First-principles data

| Compound | Symmetry | Functional | Bulk modulus [GPa] |
|---|---|---|---|
| Cu1 Hf1 Ta1 Zr1 | I4/mmm | DFT (PBEsol) | 141 |
| La2SbAs | R-3m | PET-OMAD-S (machine-learned potential) | 64 |
| Bi1 In4 P3 | P-43m | PET-OMAD-S (machine-learned potential) | 54 |
| Ag1 In4 La1 S8 | R3m | PET-OMAD-S (machine-learned potential) | 63 |
| ZnCd2Al3Bi3Se3 | Cm | DFT (PBEsol) | 47 |
| PdNi2Sn4 | R-3m | MACE-MPA-0 (machine-learned potential) | 88 |
| BaPb2Br5Cl | Cm | PET-OMat-S (machine-learned potential) | 17 |
| As1 Ge2 Hg2 N3 | C2 | PET-OMat-S (machine-learned potential) | 51 |